{"compound": "AlCu2", "space_group": "I4/mmm, no. 139", "method": "DFT (r2SCAN)", "Re εr at 633 nm wavelength": -8.6, "imaginary relative permittivity (2nk) at 633 nm": 10}
{"compound": "Zn2Au3Ag2", "space_group": "C2/m, no. 12", "method": "DFT (r2SCAN)", "Re εr at 633 nm wavelength": -17, "imaginary relative permittivity (2nk) at 633 nm": 6.5}
{"compound": "AlCo2Sc", "space_group": "Fm-3m, no. 225", "method": "DFT (r2SCAN)", "Re εr at 633 nm wavelength": 4.4, "imaginary relative permittivity (2nk) at 633 nm": 20}
{"compound": "La2Ir3ZnAs4", "space_group": "P-4m2", "method": "DFT (r2SCAN)", "Re εr at 633 nm wavelength": 4.5, "imaginary relative permittivity (2nk) at 633 nm": 14}
{"compound": "Y2In3Ge3", "space_group": "Pmmm", "method": "DFT (r2SCAN)", "Re εr at 633 nm wavelength": -15, "imaginary relative permittivity (2nk) at 633 nm": 24}
{"compound": "In6IrSb2", "space_group": "P-62m, no. 189", "method": "r2SCAN+rVV10", "Re εr at 633 nm wavelength": -12, "imaginary relative permittivity (2nk) at 633 nm": 32}
{"compound": "CuNi", "space_group": "I4_1/amd, no. 141", "method": "DFT (r2SCAN)", "Re εr at 633 nm wavelength": -12, "imaginary relative permittivity (2nk) at 633 nm": 18}
{"compound": "Sn4Rh4Ca3", "space_group": "I-43m, no. 217", "method": "DFT (r2SCAN)", "Re εr at 633 nm wavelength": 0.65, "imaginary relative permittivity (2nk) at 633 nm": 14}